PBE+D3(BJ)-ATM run on SnZrO3 (R3m), +1% biaxial strain in the (0001) plane finished: lowest optical phonon at the zone centre (negative if imaginary) = 132.8 cm⁻¹, mean electronic relative permittivity = 5.855, long-wavelength refractive index (mean over directions) = 2.420, birefringence (extraordinary less ordinary index) = -0.115